Crystal	Case	Functional	Remark	Shift per unit pressure of the (+2/0) defect level measured from the valence band edge, ET − EV [meV/GPa]	Linear pressure coefficient of E_CBM − ε(+2/0) [meV/GPa]
rhombohedral perovskite LaAlO3	Sb-on-Al substitution (SbAl), lowest-energy structure taken separately for each charge	r2SCAN	rough, as the host's stress is far from linear; not checked against measurements	36	-42